Simulation summary

- triiron nitride [P6322], neutral Fe-on-N antisite defect (Fe_{N}), 24-atom host supercell, N-rich regime: DFT (PBEsol) defect formation energy 4.94 eV
- GaAl2PAs2 [Imm2], (010) surface, 18.0 Å film: HSE06@PBE calculated minimum vertical band gap 2.298 eV